At the DFT-PBEsol level, the band of the antisymmetric deformation of SiH3 bonded to Si (2 modes per cell) at the reacting site after the step Si2H6(g) → Si2H5* + H* (at two bonded surface atoms (bare Ge and bare Ge)) on otherwise H-covered Si(110) (1.3 nm² cell) (remark: not checked against measurements; the product may have lower forms) shows an IR band intensity per simulation cell (electric field along the surface normal) of 41 km/mol. According to DFT-PBEsol, the band of the Hf-N stretch of NH bonded to Hf and N (mixed with the skeletal bend at NH bonded to Hf and N; one mode per cell) at the reacting site after the step O-HfCl3* + N2H4 → O-HfCl2(NHNH2)* + HCl (earlier: HfCl4 binds at O-H and loses Cl as HCl) on alpha-cristobalite SiO$_2$ (101) surface carrying 4.9 × 10¹⁴ single silanols/cm² (1.6 nm² cell) (remark: not checked against measurements; the product may have lower forms) has an IR band intensity per simulation cell (electric field along the surface normal) of 2.5 km/mol.